DFT results

individual F atom on the (100) surface of Pt
functional: r2SCAN+rVV10
remark: not checked against measurements
adatom binding energy relative to the free atom (negative = bound): -3.395 eV

dissociation of adsorbed CH3C(CH)C(CH2)CH3 into adsorbed CH3C(CH)C(CH)CH3 and H on the Al/Ru-terminated RuAl(110) surface
functional: optB88-vdW//rev-vdW-DF2
remark: the same calculation in rev-vdW-DF2 missed its lab check
intrinsic activation energy of the surface step, from the adsorbed reactant: 0.50 eV

adsorbate-free Al (111) facet, C atom (bonded to 3 H and N; one of 4 alike) of intact adsorbed Hf(NEtMe)4, at a coverage of 0.69/nm²
functional: r2SCAN ΔSCF on r2SCAN+rVV10 geometries
remark: not checked against measurements
core-level C 1s binding-energy shift (relative to C bonded to 3 H and N in gaseous Hf(NEtMe)4, a mean over 4 such atoms, after adding the adsorbate-free surface's work function): -0.92 eV
initial-state part of the C 1s shift (relative to C bonded to 3 H and N in gaseous Hf(NEtMe)4, a mean over 4 such atoms, after adding the adsorbate-free surface's work function): 0.99 eV
final-state (screening) part of the C 1s shift (relative to C bonded to 3 H and N in gaseous Hf(NEtMe)4, a mean over 4 such atoms, after adding the adsorbate-free surface's work function): -1.91 eV

threefold-coordinated Si atom bonded to two N and one O, close to the Si4O5N2/Si(001) interface, 4.1 Å into the amorphous Si4O5N2 from interface 1, total charge 0, reaction: Si-H + HCl → Si-Cl + H2
functional: r2SCAN+rVV10
remark: one path at one site in one model; not checked against measurements
forward energy barrier: 0.64 eV
reverse barrier: 0.64 eV
reaction energy, ΔE: -0.01 eV

hydroxylated (-111) surface of monoclinic HfO2 with 2.3 terminal and 2.3 bridging OH groups per nm², O atom (in C5CrO5; bonded to C; O-C 1.14 Å; one of 2 alike) of the adsorbed product of the step Cr(CO)6 → Cr(CO)5* + CO, at a coverage of 0.76/nm²
functional: r2SCAN ΔSCF on r2SCAN+rVV10 geometries
remark: not checked against measurements; the product may have lower forms; less sure, as electrons probably drifted into a level that the hole pulls down
O 1s BE shift (reference: O attached to C in Cr(CO)6 vapor): -1.05 eV
final-state contribution to the O 1s core-level shift relative to O bonded to C in gas-phase Cr(CO)6: -0.99 eV

CF3C(O)CC(CF3)O adsorbed on Rh(100)
functional: rev-vdW-DF2
closest O(ads)–Rh(surf) contact: 2.09 Å
closest C(ads)–Rh(surf) contact: 2.01 Å
intra-adsorbate O–C bond length: 1.35 Å
d_max(C-C) within the adsorbate: 1.53 Å
intra-adsorbate C–F bond length: 1.35 Å

lone HF molecule on free-standing 2D h-BN with a tetravacancy of one N and its three neighbours, the pore rim of 6 atoms each carrying one H
functional: RPBE-D3(0) on r2SCAN+rVV10 geometries
remark: r2SCAN+rVV10 missed its lab check on the few such cases measured
physisorption energy E_phys (negative if exothermic): -0.330 eV

bare GaAs(110), etch step *AsH2 + *AsH → *As + AsH3(g) (AsH3 forming from AsH2 and a neighbouring AsH; once the site has reacted with 3 HCl), 1.35 nm² cell
functional: r2SCAN+rVV10
remark: not checked against measurements; other bonds change too; the initial surface may have a lower form
reaction energy (to the separated products, at the best site found): 0.74 eV

Si2Ta (P6222, no. 180), rhenium impurity atoms dissolved, chemical potentials bounded by the elemental phases or spontaneous vacancy formation, competing compounds not considered
functional: r2SCAN
remark: not checked against measurements
Q_int (equilibrium, Ta-rich, from the most stable site): 5.21 eV
Q_int (equilibrium, Si-rich, from the most stable site): 6.59 eV

C (Fd-3m), S on C's site next to interstitial H, net spin 1 μB at charge 0 and 0 μB at charge -1
functional: HISS + one-dimensional multiphonon theory with HSE06 coupling
remark: such values missed their lab check badly, and real capture can be far faster
σ_n (direct multiphonon, 300 K, q = 0): 1.3e-15 cm²

half-monolayer (2×1) phase of O in triply coordinated sites on Mo(110), surface Mo atom (bonded to O, H and 10 Mo; 1.2 Å below the adsorbate-free surface's top heavy atom; one of 2 alike) beside reacted SiH2(NEt2)2 (split into C8H21N2Si (on O) and H (on Mo)), at a coverage of 0.55/nm²
functional: RPBE ΔSCF on r2SCAN+rVV10 geometries
remark: its lab check passed, but had no case like this; other products may be lower
BE(Mo 3d5/2) relative to the Fermi edge with single-line experimental calibration: 227.98 eV
Mo 3d5/2 core-level shift with respect to the substrate line: 0.08 eV

Cl-covered Si0.5Ge0.5(100) surface (2×1, 1 Cl on each dimer atom), etch step (*Si)SiCl3 + *Ge-Cl → *Si-*Ge + SiCl4(g), where the two that stay were already bonded before the step (SiCl4 leaving, with a neighbour's Cl; once the site has reacted with 2 Cl2), on the Si atom starting with three Si–Cl bonds (2.05, 2.05, 2.06 Å) and one Si–Si bond (2.46 Å), rupture of the 2.46 Å bond, 1.22 nm² per cell
functional: r2SCAN+rVV10
remark: this method missed its lab check on barriers; includes the strain of a crowded layer; may include the relief of strain in an etched pit; one random arrangement of the alloy
reverse barrier from the adsorbed products: 1.35 eV